First-principles data

| crystal | case | theory | remark | result |
|---|---|---|---|---|
| clean Si(100)-p(2×2) with buckled dimers | Si atom (in C3H10NSi; bonded to N and 3 C) of reacted SiMe3(NHSiMe3) (split into C3H9Si (on Si) and C3H10NSi (on Si)), adsorbed at a surface density of 0.85 × 10¹⁴ per cm² | r2SCAN ΔSCF on r2SCAN+rVV10 geometries | its lab check passed, but had no case like this; other products may be lower | core-level Si 2p3/2 binding energy (from the vacuum level of the adsorbate-free surface, calibrated to one measured line) 105.41 eV; core-level Si 2p3/2 binding-energy shift (relative to the substrate's own line) 1.16 eV; initial-state part of the Si 2p3/2 shift (relative to the substrate's own line) -0.49 eV; final-state (screening) part of the Si 2p3/2 shift (relative to the substrate's own line) 1.65 eV |
| dried amorphous SiO2, with strained, exposed Si and 1.4 free OH per nm² | surface Si atom (bonded to 4 O, and to N of the adsorbate; 1.5 Å below the adsorbate-free surface's top heavy atom) beside intact adsorbed NEt3, coverage 0.69 per nm² | HSE06 ΔSCF on r2SCAN+rVV10 geometries | its lab check passed, but had no case like this; one small patch, and a learned potential made the glass; the surface is metastable, as it has a lower form | core-level Si 2p3/2 binding energy (from the vacuum level of the adsorbate-free surface, calibrated to one measured line) 109.13 eV; core-level Si 2p3/2 binding-energy shift (relative to the substrate's own line) 0.28 eV |
| amorphous Si3N4 slab terminated by NH2 (4.3 nm⁻²) and NH (4.3 nm⁻²) | surface Si atom (bonded to 3 N, and to O of the adsorbate; 2.3 Å below the adsorbate-free surface's top heavy atom) beside reacted benzaldehyde (inserted into a surface Si-N bond), adsorbed at a surface density of 0.86 × 10¹⁴ per cm² | HSE06 ΔSCF on r2SCAN+rVV10 geometries | its lab check passed, but had no case like this; one small patch, and a learned potential made the glass; the surface is metastable, as it has a lower form; other products may be lower | core-level Si 2p3/2 binding energy (from the vacuum level of the adsorbate-free surface, calibrated to one measured line) 105.49 eV; core-level Si 2p3/2 binding-energy shift (relative to the substrate's own line) 0.22 eV |
| clean (001)-oriented C54 TiSi2 surface | surface Si atom (bonded to 4 Ti and 3 Si, and to Ga of the adsorbate; level with the adsorbate-free surface's top heavy atom) beside reacted GaMe3 (split into C2H6Ga (on Si and Ti) and CH3 (on Si and Ti)), adsorbed at a surface density of 0.64 × 10¹⁴ per cm² | PBEsol ΔSCF on r2SCAN+rVV10 geometries | its lab check passed, but had no case like this; the thin slab distorts; the surface is metastable, as it has a lower form; other products may be lower | core-level Si 2p3/2 binding energy (from the Fermi level, calibrated to one measured line) 99.20 eV; core-level Si 2p3/2 binding-energy shift (relative to the substrate's own line) 0.04 eV |
| bare a-InGaZnO4 | Si atom (bonded to N and 3 C; one of 2 alike) of intact adsorbed SiMe3(NHSiMe3), adsorbed at a surface density of 0.86 × 10¹⁴ per cm² | PBEsol ΔSCF on r2SCAN+rVV10 geometries | its lab check passed, but had no case like this; one small patch, and a learned potential made the glass; a bond of the surface opens | core-level Si 2p3/2 binding energy (from the vacuum level of the adsorbate-free surface, calibrated to one measured line) 106.58 eV |
| Si-terminated bare CoSi2(111) surface (outermost trilayer Si-Co-Si) | surface Si atom (bonded to 3 Co and 2 Si, and to O of the adsorbate; level with the adsorbate-free surface's top heavy atom) beside reacted EtCOOH (split into C3H5O (on Co and Si) and OH (on Si)), adsorbed at a surface density of 0.91 × 10¹⁴ per cm² | RPBE ΔSCF on r2SCAN+rVV10 geometries | its lab check passed, but had no case like this; other products may be lower | core-level Si 2p3/2 binding energy (from the Fermi level, calibrated to one measured line) 99.75 eV; core-level Si 2p3/2 binding-energy shift (relative to the substrate's own line) 0.25 eV |
| clean (010)-oriented NiSi surface (Pnma convention, b shorter than a and c) | Si atom (in H7NSi3; bonded to 2 H and N, and to Si and Ni of the surface) of reacted trisilylamine (split into H7NSi3 (on Ni and Si), H (on Si) and H (on Ni)), adsorbed at a surface density of 0.89 × 10¹⁴ per cm² | RPBE ΔSCF on r2SCAN+rVV10 geometries | its lab check passed, but had no case like this; the thin slab distorts; the surface is metastable, as it has a lower form; other products may be lower | core-level Si 2p3/2 binding energy (from the Fermi level, calibrated to one measured line) 100.64 eV; core-level Si 2p3/2 binding-energy shift (relative to the substrate's own line) 0.97 eV |
| H:Si0.5Ge0.5(100)-(2×1) with both atoms of every dimer singly H-terminated | surface Si atom (bonded to Si and Ge, and to 2 F of the adsorbate; level with the adsorbate-free surface's top heavy atom) beside reacted SF6 (split into F4S (with no bond to the surface) and 2 × F (on Si)), adsorbed at a surface density of 0.82 × 10¹⁴ per cm² | r2SCAN ΔSCF on r2SCAN+rVV10 geometries | its lab check passed, but had no case like this; one random arrangement of the alloy; other products may be lower | core-level Si 2p3/2 binding energy (from the vacuum level of the adsorbate-free surface, calibrated to one measured line) 106.22 eV; core-level Si 2p3/2 binding-energy shift (relative to the substrate's own line) 2.26 eV; initial-state part of the Si 2p3/2 shift (relative to the substrate's own line) 1.38 eV; final-state (screening) part of the Si 2p3/2 shift (relative to the substrate's own line) 0.88 eV |
| Mo(110), with half a layer of O in threefold hollows (2×1) | Si atom (in ClH2Si; bonded to 2 H and Cl, and to O of the surface) of reacted SiH2Cl2 (split into ClH2Si (on O) and Cl (on Mo)), coverage 0.89 per nm² | RPBE ΔSCF on r2SCAN+rVV10 geometries | its lab check passed, but had no case like this; other products may be lower | core-level Si 2p3/2 binding energy (from the Fermi level, calibrated to one measured line) 102.12 eV |
| clean RuAl(110) | Si atom (in SiH; bonded to H, and to 2 Ru of the surface) of reacted SiH3Cl (split into SiH (on Ru), 2 × H (on Ru) and Cl (on Al and Ru)), adsorbed at a surface density of 1.00 × 10¹⁴ per cm² | r2SCAN ΔSCF on r2SCAN+rVV10 geometries | its lab check passed, but had no case like this; other products may be lower | core-level Si 2p3/2 binding energy (from the Fermi level, calibrated to one measured line) 99.16 eV |
| clean m-HfO2(-111) | Si atom (in F3Si; bonded to 3 F, and to O of the surface) of reacted SiF4 (split into F3Si (on Hf and O) and F (on Hf)), adsorbed at a surface density of 0.76 × 10¹⁴ per cm² | r2SCAN ΔSCF on r2SCAN+rVV10 geometries | its lab check passed, but had no case like this; other products may be lower | core-level Si 2p3/2 binding energy (from the vacuum level of the adsorbate-free surface, calibrated to one measured line) 109.70 eV |
| pristine α-Al2O3(0001) | Si atom (bonded to 2 C and 2 N) of intact adsorbed SiMe2(NMe2)2, adsorbed at a surface density of 0.73 × 10¹⁴ per cm² | PBEsol ΔSCF on r2SCAN+rVV10 geometries | its lab check passed, but had no case like this; at best metastable, as a reacted form is lower | core-level Si 2p3/2 binding energy (from the vacuum level of the adsorbate-free surface, calibrated to one measured line) 107.41 eV |